Calculated properties

[r2SCAN+rVV10] otherwise clean Si₀.₅Ge₀.₅(001)(2×1) of an unrelaxed epilayer lattice-locked to silicon, −2.0% biaxial strain, reaction SiH2CH3* → SiH2* + CH3* (decomposition of an adsorbed fragment; the group's CH3 moves to a surface Si atom that is two bonds from its site, and its Si atom bonds to a surface Ge atom that is two bonds from its site) at the two atoms of one dimer (Si-SiH2CH3 and Si-H), 2.36 nm² cell (remark: a state with two lone dangling bonds may have a lower, spin-polarized form; one random arrangement of the alloy; the reference surface relaxed to a lower form): C-Si bond length of the newly formed bond in the product = 1.88 Å, Si-Ge bond length of the newly formed bond in the product = 2.46 Å